Formula & Case & Functional & Result \\
\hline
reaction AlF3(g) + Si2H6(g) → Al(SiH3)F2(g) + SiH3F(g) & - & ωB97X-D3(BJ) & Al-Si distance (new bond in the first product) 2.42 Å; Al-Si Mayer bond order (new bond in the first product) 0.97; Hirshfeld charge on the Al in the first product 0.62 e; Si-F distance (new bond in the second product) 1.61 Å; Si-F Mayer bond order (new bond in the second product) 1.06; Hirshfeld charge on the Si in the second product 0.43 e \\
gaseous Al(SiH3) & name: (silyl)aluminium & ωB97X-D3(BJ) & Al-Si distance 2.544 Å \\